Calculated properties

PtCo2W (space group No. 63); LAK; theoretical band gap 0.00 eV
CdPb2Te3 (space group No. 164); r2SCAN+rVV10; volume 31.9 Å³ per atom
tetragonal CsO2 (0 0 1) surface, 17.9 Å thick; r2SCAN; density of states within about 0.2 eV of the Fermi level 2.381 states/eV per atom
Si3Ge2Sn (space group No. 119), neutral V_{Si} (next to 2 Ge and 2 Si), 30-atom supercell; r2SCAN; largest shift of a host atom 2.349 Å
BaRh2Zn (space group R3m), neutral Rh-on-Zn antisite, 32-atom cell, from the pure elements; BEEF-vdW (remark: doubtful: it includes the strain energy of another functional's geometry); defect formation energy 0.78 eV
Hf2Ti2N3 (space group P-1), neutral Ti interstitial, 35-atom cell, from the pure elements; r2SCAN; defect formation energy 6.16 eV
tiemannite (HgSe), Ta_{Hg}, site fraction 1/16; r2SCAN (remark: doubtful: the k-mesh, or the interpolation on it, may be too coarse); lattice constant a 6.219 Å; mean distance from the doped site to its 4 nearest neighbours 2.451 Å; change in volume per atom 1.687 %
RhIn2S4 (space group Imma); HSE06; density of states within about 0.4 eV of the Fermi level 0.218 states/eV per atom
CdZn2S2Te (space group P3m1); SevenNet-l3i5 (machine-learned potential) (remark: without LO-TO splitting); top optical phonon 288 cm⁻¹
Cr3V2 (space group No. 139), neutral Cr_{V}, in the vanadium-rich limit, using a cell of 25 atoms; HSE06 (remark: doubtful: it includes the strain energy of another functional's geometry); defect formation energy 0.37 eV
Ga3NiSc3Si2 (space group No. 157), neutral V_{Si}, 27-atom supercell; r2SCAN+SOC; density of states within about 0.4 eV of the Fermi level 0.410 states/eV per atom
Sn7Ru3 (space group No. 229), Si_{Sn} (7-fold site), site fraction 1/28; HSE06 (remark: doubtful: the cell isn't fully relaxed); substitution energy 0.06 eV